Calculated properties

low-density amorphous InGaZnO4 (5.53 g/cm³), O atom (neighbours Zn at 2.06 Å (which has 4 O), In at 2.09 Å (5 O), In at 2.12 Å (3 O), In at 2.17 Å (5 O); 2.53 Å from the defect) at an O vacancy holding one H (charge -1; as H on metal; the missing O was bonded to 1 In, 1 Ga and 1 Zn; nearest metals Ga at 1.8 Å, Zn at 1.9 Å, In at 2.6 Å, Ga at 2.8 Å and Ga at 3.4 Å) | LAK on r2SCAN geometries (remark: such values missed their lab check; a learned potential made the glass; metals trap two of the electrons, and in HSE06 such forms are almost never as stable as charge +1; the sign means little, as η is near 1) | quadrupole coupling C_Q of ¹⁷O: 1.91 MHz | field-gradient asymmetry η: 0.98
methylated amorphous SiO2 with 2.8 × 10¹⁴ Si-CH3/cm² and 1.4 × 10¹⁴ OH/cm² (SiOCH model), reaction O-H* + TiBr4 → O-TiBr3* + HBr, 1.45 nm² periodic slab, gas held at 10 Pa | transition-state theory on ωB97M-V//r2SCAN+rVV10 (remark: r2SCAN+rVV10 missed its lab check on sticking probabilities; one patch of a glass that a learned potential made; the slab may have a lower form) | Arrhenius activation energy of the reaction from the adsorbed state (250 °C): 0.53 eV | log10 of the rate constant of the reaction from the adsorbed state in s⁻¹ (250 °C): 7.8 | log10 of the reverse rate constant in s⁻¹ (250 °C): 4.8 | log10 of the reaction probability per collision (250 °C): -4.7